Within r²SCAN, with a core hole, silica sodalite (SiO2) (No. 229) (element: O) is found to have a mean O 1s binding energy with a core hole of 530.06 eV and a range of the O 1s binding energies over the sites of 0.00 eV.